Computed values

Formula; Space group; Case; Theory; Remark; Result
La₃Cu₃Sb₄; I-43d; copper vacancy defect, in the growth limit that most favours this defect; r2SCAN with HSE06 band edges; -; defect formation energy with EF halfway between the VBM and CBM 0.18 eV
(112) CuAu-ordered GaAs₀.₅P₀.₅ surface; -; top layer Ga₂AsP, then Ga₂AsP, from the bulk band edges; HSE06; -; IP 5.48 eV
NiPdSi₂; P2₁/m; single molybdenum impurity atom; r²SCAN; it replaces Ni; "heat of solution ΔH_sol at the solubility limit 1.25 eV; relaxation volume ΔV_rel 6.8 Å³ per solute atom"
(010) C₁₄H₁₆CdN₂O₆S surface; C2/c; top layer 2 H (out of H₂S), then 2 C (out of C₆H₄O₄), 2 H, a half layer of C, 2 H, C₄H₄O₄ (out of C₆H₄O₄), S (out of H₂S) and C₂N₂; r2SCAN+rVV10; -; E_surf 0.30 J/m2